Task: estimate the DD-RSH-CAM result for B on O's site in cubic Y2O3 [Ia-3].
Answer: nearest-neighbour B–O distance, charge state +2 1.39 Å, displacement of B from the lattice site in charge state +2 2.33 Å, nearest-neighbour B–O distance, charge state 0 1.49 Å, displacement of B from the lattice site in charge state 0 1.68 Å, nearest-neighbour B–O distance, charge state -1 1.61 Å and displacement of B from the lattice site in charge state -1 1.67 Å

Q: What does r2SCAN give for B on the O site in rhombohedral YOF (remark: this charge state isn't settled)?
A: The nearest-neighbour B–O distance, charge state +5 is 1.35 Å, the displacement of B from the lattice site in charge state +5 is 1.06 Å, the nearest-neighbour B–O distance, charge state +3 is 1.41 Å, the displacement of B from the lattice site in charge state +3 is 1.10 Å, the nearest-neighbour B–O distance, charge state +1 is 1.46 Å and the displacement of B from the lattice site in charge state +1 is 0.65 Å.